Computed values

Within r2SCAN, an O atom (bonded to 3 In and 1 Ga; 3.29 Å from the defect) at an O vacancy (charge +2; the missing O was bonded to 1 In, 1 Ga and 1 Zn; nearest metals Zn at 2.3 Å, In at 3.3 Å, Ga at 3.3 Å and In at 3.6 Å) in low-density amorphous InGaZnO4 (4.75 g/cm³) (remark: not checked against measurements; a learned potential made the glass; without the cell's charged background, about 0.2 eV higher per unit of positive charge; with the core hole its sign may differ) is found to have an initial-state O 1s core-level shift (CLS) from the mean O binding energy in the defect-free film of -0.21 eV and a defect-induced initial-state shift in the O 1s binding energy of the same atom of 0.09 eV.
Within rev-vdW-DF2, AlH3(N(CH3)3) surface species on Al-terminated Al3Ti(110) is found to have a shortest Al_ads–Al_surf distance of 2.67 Å, a shortest Al-Ti distance (adsorbate Al, surface Ti) of 2.71 Å, a shortest H-Al distance (adsorbate H, surface Al) of 1.70 Å, an internal Al-N bond length of the adsorbate of 2.12 Å, an internal C-N bond length of the adsorbate of 1.49 Å and a length of the longest Al-H bond within the adsorbed species of 1.99 Å.
Within rev-vdW-DF2, CH2CNH* on Si-terminated NiSi2(111) (remark: this method missed its lab check) is found to have a ΔE_ads (negative for stable adsorption) of -2.02 eV and a reaction energy to form it from the gases CH4, NH3 and H2 of 2.28 eV.
Within r²SCAN+rVV10, the band of the Si-Si stretch of SiH3 bonded to Si (mixed with the motion of the slab's own bonds; 2 modes per cell) at the reacting site after the step Si2H6(g) → SiH3* + SiH3* (at the two atoms of one dimer (bare Si and bare Si)) on (2×1)-reconstructed Si0.25Ge0.75(001) surface terminated with hydrogen except at the reaction site (2.5 nm² supercell) (remark: the product may have lower forms) is found to have an intensity-weighted average harmonic wavenumber of 465 cm-1 and a harmonic vibrational frequency upon H-to-D isotopic substitution of 462 cm-1.